Crystal	Symmetry	Case	Functional	Remark	Result
Ti3Mo2	I4/mmm	-	PET-OMAD-S (machine-learned potential)	-	Voigt–Reuss–Hill shear modulus 8.86 GPa; E_VRH 26.03 GPa; C11 191.2 GPa; C12 114.9 GPa; C13 116.6 GPa; C33 166.1 GPa
PbSn2Ca3S6	C2/m	-	HSE06 hybrid DFT	-	computed band-gap energy 0.2 eV
Cu3Au-type Ni3Pt	-	+2% (110) biaxial strain	SCAN	-	density of states within about 0.2 eV of the Fermi energy 1.186 states/eV per atom; mean magnitude of the group velocity on the Fermi surface 2.808 10⁵ m/s; electron spin polarization in an energy window around EF -73.84 %; maximum site-projected spin moment 0.924 μB
AgNiTe	F-43m	in the NiCuTe lattice	WC	-	magnetic moment 0.0 μB per atom
Al2RhRu	P4/mmm	-	r2SCAN meta-GGA	-	volume per atom 13 Å³ per atom
NiBiSe	Pmn21	-	r2SCAN meta-GGA	-	lattice constant a 3.874 Å; length of lattice vector b 5.165 Å; unit-cell parameter c 6.217 Å; theoretical density 9.256 g/cm3; average distance from each atom to its closest neighbor 2.501 Å
Mn3Mg3Se4Te2	P3m1	+3% (0001) biaxial strain	HSE06 hybrid DFT	not the ground state	lowest zone-center optical phonon frequency (negative if imaginary) 25.90 cm-1
hexagonal SnTi3	-	-	GAM	-	computed band-gap energy 0.0 eV
Hg2CuAs2O8	P-1	-	HSE06 hybrid DFT	doubtful: two programs disagree under PBEsol	computed band-gap energy 3.3 eV
Sr3CaO4	Pm-3m	+1% uniaxial strain along [001]	DFT (PBEsol)	-	strain energy 0.751 meV/atom; stress along the uniaxial loading direction (positive for tension) 1.624 GPa
SnSiGe5C	Pm	-	PET-MAD-S 1.6 (machine-learned potential)	-	aggregate compressional wave velocity VP 5.068 km/s; S-wave velocity of the polycrystalline material 2.951 km/s; θD from the mean sound velocity 355.3 K
Sn3Pb3Si2	P3m1	-	MACE-MPA-0 (machine-learned potential)	-	lowest zone-center optical phonon frequency (negative if imaginary) 14.29 cm-1